Calculated properties

θ-alumina (C2/m, #12), defect pair of a Mg substitutional on Al and a Hf substitutional on Al (Mg_Al–Hf_Al), charge +1, spin 1/2, on the Al site with 6 O at a mean 1.93 Å and the Al site with 6 O at a mean 1.93 Å, about C1 symmetry, nucleus: Al with 6 O at 1.87 to 1.96 Å, 1.96 Å from the atom with the most spin | HSE06 hybrid DFT (remark: HSE06, which gave the structure, may spread the hole too far) | quadrupole coupling eQVzz/h of ²⁷Al 4.07 MHz | field-gradient asymmetry η 0.31 | net spin on the atom (in its Voronoi cell) -0.007 electrons | net s spin on the atom (in its PAW sphere) -0.002 electrons | net p spin on the atom (in its PAW sphere) -0.004 electrons | net d spin on the atom (in its PAW sphere) -0.002 electrons
amorphous Ga-Zn oxide (Ga:Zn = 2:1), Zn atom (bonded to 4 O at 1.93 to 2.10 Å), defect-free, quenched sample 7 | LAK on r2SCAN geometries (remark: such values missed their lab check; a learned potential made the glass) | quadrupole coupling C_Q of ⁶⁷Zn -19.6 MHz
monoclinic zirconia (P2₁/c, #14), defect pair of a C substitutional on O and an Al substitutional on Zr (C_O–Al_Zr), charge +2, spin 1/2, on the O site with 3 Zr at a mean 2.09 Å, about C1 symmetry, nucleus: Zr with 6 O at 2.02 to 2.29 Å and 1 C at 2.63 Å, 2.63 Å from the atom with the most spin | HSE06 hybrid DFT (remark: the isotropic part is numerically unsure by about 3 MHz; the isotropic part lacks core polarization) | principal ⁹¹Zr hyperfine value (smallest in size) -6.85 MHz | principal ⁹¹Zr hyperfine value (middle in size) 13.6 MHz | principal ⁹¹Zr hyperfine value (largest in size) 20.5 MHz
three-N-backbonded Si dangling bond plus OH near the interface between Si₃N₄ and the polar faces of Al₀.₂₅Ga₀.₇₅N, 1.0 Å inside the a-Si₃N₄ layer, measured from interface 2 with the N-face (000-1) of Al₀.₂₅Ga₀.₇₅N | HSE06 hybrid DFT (remark: one site in one model) | net spin moment (charge state 0) 0.00 μB
ordered In₀.₇₅Al₀.₂₅As (P-43m, #215), Pd substitutional on Al (Pd_Al), alloy with an ordered atomic arrangement | r2SCAN+rVV10 with HSE06 band edges (remark: unreliable, as a larger cell changes the relaxation energy greatly) | relaxation energy (hole capture at charge -1) 0.13 eV | mean phonon energy (hole capture at charge -1) 16 meV
manganese-doped Si₃Ge (P-4m2) containing 7.5×10²⁰ cm⁻³ of substitutional Mn_Ge (6.25% of that sublattice), periodically doped ordered alloy, neutral impurities, r2SCAN cell parameters from before doping, excluding SOC | LAK on r2SCAN geometries (remark: not checked against measurements) | shift of the conduction band edge on doping (aligned at the host's cores) 0.037 eV | spectral weight kept by the conduction band edge 64 % | share of the conduction band edge on Mn 15 % | spin splitting of the conduction band edge (minority minus majority) -0.168 eV
F-covered Si(100)-p(2×1) with all dimers doubly occupied (one F per dimer Si), C atom (bonded to 3 H and Al; one of 2 alike) of intact adsorbed AlMe2Cl, adsorbate coverage of 0.85 per nm² | PBEsol ΔSCF on r2SCAN+rVV10 geometries (remark: not checked against measurements; at best metastable, as a reacted form is lower) | core-level C 1s binding-energy shift (relative to C bonded to 3 H and Al in gaseous AlMe2Cl) -0.86 eV
GaN(10-10) terminated by one NH₂ per top Ga and one H per top N, loaded with 6.1 HCl/nm², removal of one surface atom as NH3(g), in-plane supercell area: 0.99 nm2 | HSE06//r2SCAN+rVV10 (remark: not checked against measurements; an upper bound) | removal energy (at the easiest site found, with any ligands taken from the surface) 0.41 eV
gaseous AsH2(OiPr), name: isopropoxyarsine | G0W0@ωB97X-D3(BJ)//ωB97X-D3(BJ) | binding energy of occupied level 7 (counted from the highest, with levels of like energy grouped) 13.9 eV | binding energy of occupied level 8 (counted from the highest, with levels of like energy grouped) 15.1 eV | binding energy of occupied level 9 (counted from the highest, with levels of like energy grouped) 15.6 eV | binding energy of occupied level 10 (counted from the highest, with levels of like energy grouped) 16.3 eV | binding energy of occupied level 11 (counted from the highest, with levels of like energy grouped) 19.2 eV
non-crystalline HfO₂ layer over a non-crystalline SiO₂ underlayer, Si atom (bonded to 4 O at 1.59 to 1.67 Å; 2.2 Å from the defect's centre; 1.0 Å into the amorphous SiO2 from the interface) at interstitial H (charge +1; 0.1 Å into the amorphous SiO2 from the interface) in a stack | HSE06 ΔSCF (remark: atoms' shifts narrowly missed their lab check; one small model of the interface; the frozen core made Si's shifts 12% too large in test molecules) | core-level Si 2p binding-energy shift (relative to the mean line inside the amorphous SiO2 without the defect) 0.67 eV
amorphous Si₂N₂O terminated with 1.7 NH₂, 3.4 OH and 3.4 NH per nm², Al atom (bonded to 3 Cl, and to O of the surface) of intact adsorbed AlCl3, adsorbate coverage of 0.85 per nm² | PBEsol ΔSCF on r2SCAN+rVV10 geometries (remark: not checked against measurements; one small patch, and a learned potential made the glass; the surface is metastable, as it has a lower form; a bond of the surface opens) | core-level Al 2p3/2 binding-energy shift (relative to Al bonded to 3 Cl in gaseous AlCl3) -3.61 eV
Al₃Ir (P6₃/mmc, #194) | r2SCAN meta-GGA (remark: not checked against measurements) | bulk ballistic conductance per area at 300 K (along [11-20]) 0.235 ×10¹⁵ S/m²
zinc-blende SiGe (F-43m), vacancy of Si next to interstitial O, an ordered alloy, net spin 1 μB at charge -1 and 0 μB at charge -2 | DD-r2SCAN (remark: the same atoms are lower as another defect; such values missed their lab check) | emission width at 0 K (hole capture at charge -2) 0.11 eV
rhodium silicide (Pnma, #62), vacancy-mediated migration of Mn, substitutional on the Rh site, paired with a Rh vacancy, b < a < c setting | PBEsol on r2SCAN geometries (remark: not checked against measurements; an upper bound; activation energies built on it missed their lab check) | migration barrier (along [010]) 2.85 eV | upper bound on the migration barrier (within the (001) plane) 2.98 eV | upper bound on the migration barrier (in all three dimensions) 3.69 eV | top of the highest hop in which the guest moves (above the lowest guest-vacancy pair) 2.44 eV
fluorinated (-111) facet of m-ZrO₂ carrying 18.0 F per square nanometre, reaction Zr(dmae)3* + F* → Zr vacancy + ZrF(dmae)3(g) (dmae = 2-dimethylaminoethoxide) at a top Zr atom (originally bonded to 6 F; already out on the surface, 6.4 Å from its lattice site), restructured surface, 1.33 nm² supercell | RPBE//r2SCAN+rVV10 (remark: not checked against measurements; crowded by its periodic images; includes a rearrangement of the surface; the surface has many rebuilt forms, and lower ones may exist; the surface is metastable, as it has a lower form) | desorption energy of the etch product -0.11 eV
gas-phase dissociative ionization e⁻ + SbH2(NEt2) → SbH(NEt2)⁺ + H + 2 e⁻ | ωB97M-V//ωB97X-D3(BJ) (remark: not checked against measurements) | thermochemical threshold energy at 0 K 9.23 eV
P_Si close to the SiO₂–Si(001) interface, 2.7 Å from interface 1 on the Si side | HSE06 hybrid DFT (remark: one site in one model; shallow levels aren't counted; includes a wider rearrangement of the stack) | stable charge with the Fermi level at the VBM of Si 1 e | stable charge with the Fermi level at the CBM of Si 0.00 e
SiH₃Cl* → SiH₂Cl* + H* on Ru/Si-terminated RuSi(110) (CsCl-type) with 13.4 O per nm² already adsorbed, periodic surface cell of 0.97 square nanometres | RPBE//rev-vdW-DF2 (remark: the layer has a lower arrangement that the search missed; the surface itself rearranges; counts from the reactant's rearranged layer; may include a further rebuilding of the surface; it binds differently on the clean surface) | energy of the transition state less that on the clean surface, both relative to the gas 2.92 eV
amorphous indium gallium zinc oxide with an atomic ratio of In:Ga:Zn = 3:2:1, O atom (bonded to 3 In; 3.87 Å from the defect) at interstitial H (charge -1; as H on metal; nearest metals Zn at 1.7 Å, Zn at 1.8 Å, Ga at 3.1 Å, Zn at 3.1 Å and Ga at 3.2 Å) | r2SCAN meta-GGA (remark: such values missed their lab check; a learned potential made the glass; usually not the lowest form at this charge) | quadrupole coupling C_Q of ¹⁷O 5.75 MHz | field-gradient asymmetry η 0.39
aqueous conversion of [Ce(CH4N2O)(H2O)7]³⁺ (dodecahedral, doublet, ligand bound by 1 carbonyl O) to [Ce(CH4N2O)(H2O)8]³⁺ (capped square antiprismatic, doublet, ligand bound by 1 carbonyl O), balanced by liquid water; ligand, in any protonation state: urea | LC-ωPBE-D3(BJ)/SMD//B3LYP-D4 with no outer waters (remark: not checked against measurements) | standard Gibbs energy change at 25 °C 5.2 kJ/mol
ZnSe (F-43m) with a substitutional arsenic concentration of 1.4×10²¹ cm⁻³ (6.25% of the selenium sublattice), neutral dopants on a regular lattice, r2SCAN cell of the dopant-free crystal, SOC off | r2SCAN meta-GGA (remark: not checked against measurements) | spectral weight kept by the unfolded band (at the Fermi surface) 60 % | share of the band on As (at the Fermi surface) 19 % | share of the band on the replaced atom before doping (at the Fermi surface) 4.8 %
transition state of the gas-phase abstraction Al(CH3CH(CH3)O)(CH3)2 + O → Al(CH3CH(CH3)O)(CH2)(CH3) + OH, triplet pathway | ωB97X-D3(BJ) | net spin population on the first reactant's atoms 1.40
4H-silicon carbide (P6₃mc, #186), defect pair of a S substitutional on C and a Be substitutional on Si (S_C–Be_Si), 4H, q = 0, sites: C (4 Si at 1.89 Å) and Si (4 C at 1.89–1.90 Å) | r2SCAN meta-GGA | Bader charge of C (mean over 3 atoms 2.3 Å from the defect's centre) -2.75 e | Bader charge of Si (mean over 2 atoms 2.7 Å from the defect's centre) 2.71 e | Bader charge of Si (one atom 2.8 Å from the defect's centre) 2.73 e | Bader charge of Si (mean over 4 atoms 3.1 Å from the defect's centre) 2.74 e | Bader charge of Si (mean over 2 atoms 3.5 Å from the defect's centre) 2.74 e | Bader charge of Si (mean over 2 atoms 3.7 Å from the defect's centre) 2.73 e
the aqueous equilibrium [HfF3(H2O)5]⁺ + F⁻ ⇌ [HfF4(H2O)4] + H2O | ωB97M-V/SMD//B3LYP-D4 with 12 explicit outer waters plus a DLPNO-CCSD(T) correction found without them (remark: the same calculation in ωB97M-V/SMD missed its lab check; the method's mean absolute error on like measurements is 2.3 log units) | log10 of the binding constant at 25 °C 5.6
Re diffusion along the Σ7 (21-30)[0001] symmetric tilt grain boundary in hcp Ru | r2SCAN meta-GGA (remark: this method missed its lab check; may depend on the cell's width) | migration barrier of the Re interstitial or interstitialcy (along [4-510]) 3.77 eV
acidic In–P hydrolysis (cluster: In(OH)₂(H₂O)-PH₂, model for: InP, etchant: aq. H₃O⁺), microsolvated by 2 additional H2O, c(etchant) = 1 mol/L, bond hydrolysis | ωB97M-V/C-PCM//B3LYP-D4 (remark: this method missed its lab check; the change with temperature is unreliable; the metal has fewer neighbors than in many solids, so may react far more easily than its film; the metal may hold too few waters; ωB97M-V's barriers on metals are below measured ones) | log10 of the Eyring rate per bond in s⁻¹ (80 °C, 1 mol/L of etchant) -1.6 | log10 of the Eyring rate per bond in s⁻¹ (160 °C, 1 mol/L of etchant) 1.0
an extra Ti atom in porous organosilicate glass (SiCOH) with two methyl groups to three Si, charge 0, mean over cells' lowest sites | DD-PBE0 on r2SCAN geometries (remark: not checked against measurements; the glass is a bond-switching model; this method may prefer other sites) | solution energy (against a free Ti atom) -1.57 eV
amorphous Ga-Zn mixed oxide with a molar Ga-to-Zn ratio of 1:1, H atom (neighbours Zn at 1.65 Å (which has 3 O), Zn at 1.72 Å (3 O); nearest O at 2.84 and 2.85 Å) at interstitial H (charge -1; as H on metal; nearest metals Zn at 1.7 Å, Zn at 1.7 Å, Zn at 3.2 Å, Ga at 3.3 Å and Ga at 3.3 Å) | HSE06 on r2SCAN geometries (remark: such values missed their lab check, which had only other elements; a learned potential made the glass; usually not the lowest form at this charge) | quadrupole coupling C_Q of ²H 0.061 MHz | field-gradient asymmetry η 0.52
hafnium oxide (Pca2₁, #29), W substitutional on Hf (W_Hf), net spin moment: 0 μB for charge -4, 1 μB for charge -5 | r2SCAN meta-GGA (remark: one charge is never the lowest (negative U); an unsure charge correction; one charge would lose its carrier to a band; from an extrapolated curve; such values missed their lab check) | relaxation energy (charge -5, from the geometry of charge -4) 0.77 eV | Huang Rhys factor (charge -5, from the geometry of charge -4) 24
amorphous In-Zn mixed oxide with a molar In-to-Zn ratio of 5:1, O atom (bonded to 2 In and 1 Zn; 2.89 Å from the defect) at interstitial H (charge -1; as a hydroxyl; nearest metals In at 2.6 Å, In at 2.6 Å, In at 2.7 Å, Zn at 2.9 Å and In at 2.9 Å) | r2SCAN meta-GGA (remark: not checked against measurements; a learned potential made the glass; it may ionize in a larger cell; metals trap two of the electrons, and in HSE06 such forms are almost never as stable as charge +1; includes a lasting rearrangement of the glass; without the cell's charged background, about 0.2 eV higher per unit of positive charge; with the core hole its sign may differ) | initial-state O 1s binding-energy shift (relative to its element's mean in the defect-free film) -0.79 eV | initial-state O 1s binding-energy shift (relative to the same atom without the defect) -0.30 eV
zinc oxide, defect pair of a Li substitutional on Zn and a Li substitutional on Zn (Li_Zn–Li_Zn), charge -1, spin 1/2, about C1 symmetry, nucleus: Zn with 4 O at 1.93 to 1.99 Å, 3.55 Å from the atom with the most spin | PBEsol on HSE06 geometries (remark: the isotropic part lacks core polarization) | isotropic ⁶⁷Zn hyperfine coupling a -3.67 MHz | axial ⁶⁷Zn hyperfine coupling b (A∥ = a + 2b) -0.62 MHz
Ti5Si3 (P63/mcm), Br migration by the interstitial mechanism | RPBE on rescaled r2SCAN geometries (remark: not checked against measurements) | migration barrier for diffusion in three dimensions (without zero-point energy) 6.15 eV | migration barrier for diffusion in three dimensions (with zero-point energy from r2SCAN) 6.14 eV